Simulation summary

We ran rev-vdW-DF2 on r²SCAN+rVV10 geometries on one Br atom on free-standing monolayer 1H-MoS2 with O in place of one S of the upper face (remark: r2SCAN+rVV10 missed the one such barrier measured; bonds of the sheet break open; new bonds form within the sheet; partly strain, at r2SCAN+rVV10's lattice constant) and found that its E_TS for permeation (relative to the free atom) is 7.31 eV, its permeation transition-state energy relative to ½ Br2 is 8.54 eV and its energy at the highest point of the path through the sheet, relative to an adatom on the pristine sheet is 8.14 eV.
We ran r²SCAN+rVV10 on one Se atom on free-standing monolayer h-BN with a four-atom hole (one N and its three neighbours) whose 6 rim atoms each carry one H (remark: not checked against measurements; roughly relaxed, and needn't be a minimum or a saddle) and found that its total energy referenced to the isolated atom, held at the widest channel's constriction is 1.28 eV.
When single Ga atom on unsupported graphene with a six-carbon hole (one ring) functionalized with F, one per rim atom on all 6 rim atoms is calculated with RPBE on r²SCAN+rVV10 geometries (remark: the same calculation in r2SCAN+rVV10 missed its lab check), the energy at the penetration transition state, referenced to the free atom is 0.06 eV and the energy change from an adatom on the pristine sheet to the transition state for crossing the sheet is 0.54 eV.
We ran r²SCAN+rVV10 on Re/1H-MoSe2 free-standing monolayer with a four-Se vacancy cluster made of two adjacent empty columns (one Re atom) (remark: this method missed its lab check; the saddle is unconfirmed) and found that its energy at the penetration transition state, referenced to the free atom is -5.37 eV, its energy change on moving one Re atom from the bulk to the transition state for crossing the sheet is 2.59 eV and its energy change from an adatom on the pristine sheet to the transition state for crossing the sheet is -4.06 eV.
When atomic phosphorus (one atom) on freestanding 1L 1H-WS2 with one vacancy in the top S sublayer is calculated with r²SCAN+rVV10 (remark: r2SCAN+rVV10 missed the one such barrier measured; bonds of the sheet break open; new bonds form within the sheet; a lower path may be missing), the E_TS for permeation (relative to the free atom) is 2.21 eV and the energy at the highest point of the path through the sheet, relative to an adatom on the pristine sheet is 2.79 eV.
We ran rev-vdW-DF2 on r²SCAN+rVV10 geometries on one Zr atom on free-standing monolayer 1H-MoSe2 with one Se vacancy in the upper face (remark: the same calculation in r2SCAN+rVV10 missed its lab check; the highest hop lies on one face, not in the crossing) and found that its energy at the penetration transition state, referenced to the free atom is -2.28 eV and its energy change from an adatom on the pristine sheet to the transition state for crossing the sheet is 0.29 eV.
When one N atom on free-standing graphene with a divacancy whose 4 rim atoms each carry one H is calculated with rev-vdW-DF2 on r²SCAN+rVV10 geometries (remark: r2SCAN+rVV10 missed the one such barrier measured; partly strain, at r2SCAN+rVV10's lattice constant), the E_TS for permeation (relative to the free atom) is -0.52 eV, the permeation transition-state energy relative to ½ N2 is 4.60 eV and the energy at the highest point of the path through the sheet, relative to an adatom on the pristine sheet is 0.27 eV.
When Y/1H-MoSe2 free-standing monolayer with a four-Se vacancy cluster made of two adjacent empty columns (one Y atom) is calculated with HSE06+rVV10 on r²SCAN+rVV10 geometries (remark: the same calculation in r2SCAN+rVV10 missed its lab check; the highest hop lies on one face, not in the crossing), the energy at the penetration transition state, referenced to the free atom is -5.58 eV and the energy change from an adatom on the pristine sheet to the transition state for crossing the sheet is -3.50 eV.
We ran r²SCAN+rVV10 on Cs single atom on defective free-standing 1H-WSe2 monolayer with a four-atom vacancy (1 W + 3 neighbouring Se) cut from the upper side (remark: this method missed its lab check; the saddle is unconfirmed) and found that its energy at the penetration transition state, referenced to the free atom is 1.31 eV, its energy change on moving one Cs atom from the bulk to the transition state for crossing the sheet is 2.09 eV and its energy change from an adatom on the pristine sheet to the transition state for crossing the sheet is 2.77 eV.
When an isolated In adatom on free-standing 1H-phase monolayer MoS2 with one S vacancy in the top surface, strained biaxially by +2% (tensile) is calculated with RPBE on r²SCAN+rVV10 geometries (remark: the same calculation in r2SCAN+rVV10 missed its lab check; the top is a crossing of two electronic states), the energy at the penetration transition state, referenced to the free atom is 3.80 eV and the energy change from an adatom on the pristine sheet to the transition state for crossing the sheet is 4.78 eV.
We ran RPBE-D3(0) on r²SCAN+rVV10 geometries on one O atom on free-standing monolayer 1H-WSe2 with two Se vacancies, one in each face and as close as they can be (remark: r2SCAN+rVV10 missed the one such barrier measured; bonds of the sheet break open; partly strain, at r2SCAN+rVV10's lattice constant) and found that its E_TS for permeation (relative to the free atom) is -4.87 eV, its permeation transition-state energy relative to ½ O2 is -1.99 eV and its energy at the highest point of the path through the sheet, relative to an adatom on the pristine sheet is -2.39 eV.
When a single fluorine atom on a pristine suspended single-layer 1H-WSe2 membrane is calculated with r²SCAN+rVV10 (remark: r2SCAN+rVV10 missed the one such barrier measured), the E_TS for permeation (relative to the free atom) is 1.55 eV and the permeation transition-state energy relative to ½ F2 is 2.40 eV.
When Ca single atom on defective free-standing 1H-MoSe2 monolayer with a four-atom vacancy (1 Mo + 3 neighbouring Se) cut from the upper side is calculated with RPBE on r²SCAN+rVV10 geometries (remark: the same calculation in r2SCAN+rVV10 missed its lab check; the saddle is unconfirmed), the energy at the penetration transition state, referenced to the free atom is -2.34 eV and the energy change from an adatom on the pristine sheet to the transition state for crossing the sheet is -1.90 eV.
When one Se atom on free-standing graphene with a four-atom hole (one C and its three neighbours) is calculated with RPBE-D3(0) on r²SCAN+rVV10 geometries (remark: r2SCAN+rVV10 missed the one such barrier measured; bonds of the sheet break open; partly strain, at r2SCAN+rVV10's lattice constant), the E_TS for permeation (relative to the free atom) is -2.15 eV.
When single Re atom on suspended single-layer GaS with one V_S in the top face is calculated with RPBE on r²SCAN+rVV10 geometries (remark: the same calculation in r2SCAN+rVV10 missed its lab check; the top is a crossing of two electronic states; the highest hop lies on one face, not in the crossing), the energy at the penetration transition state, referenced to the free atom is 0.23 eV and the energy change from an adatom on the pristine sheet to the transition state for crossing the sheet is -0.02 eV.
We ran HSE06+rVV10 on r²SCAN+rVV10 geometries on one Ca adatom on free-standing monolayer 1H-MoS2 with a 21.8° pentagon-heptagon tilt boundary containing Mo-Mo bonds (remark: the same calculation in r2SCAN+rVV10 missed its lab check; the saddle is unconfirmed) and found that its energy at the penetration transition state, referenced to the free atom is 0.19 eV and its energy change from an adatom on the pristine sheet to the transition state for crossing the sheet is 1.74 eV.
We ran HSE06-D3(BJ) on r²SCAN+rVV10 geometries on one Br atom on free-standing graphene with a Stone-Wales defect (remark: r2SCAN+rVV10 missed the one such barrier measured; bonds of the sheet break open; partly strain, at r2SCAN+rVV10's lattice constant) and found that its E_TS for permeation (relative to the free atom) is 6.76 eV, its permeation transition-state energy relative to ½ Br2 is 7.92 eV and its energy at the highest point of the path through the sheet, relative to an adatom on the pristine sheet is 7.35 eV.
When one Si atom on free-standing bicrystalline graphene with a 21.8° misorientation (pentagon-heptagon tilt boundary) is calculated with RPBE-D3(0) on r²SCAN+rVV10 geometries (remark: r2SCAN+rVV10 missed the one such barrier measured; bonds of the sheet break open; partly strain, at r2SCAN+rVV10's lattice constant), the E_TS for permeation (relative to the free atom) is 1.98 eV and the energy at the highest point of the path through the sheet, relative to an adatom on the pristine sheet is 2.41 eV.
When one Sc atom on free-standing monolayer h-BN with a Stone-Wales defect is calculated with r²SCAN+rVV10 (remark: this method missed its lab check; the highest hop lies on one face, not in the crossing), the energy at the penetration transition state, referenced to the free atom is -1.14 eV, the energy change on moving one Sc atom from the bulk to the transition state for crossing the sheet is 3.06 eV and the energy change from an adatom on the pristine sheet to the transition state for crossing the sheet is -0.49 eV.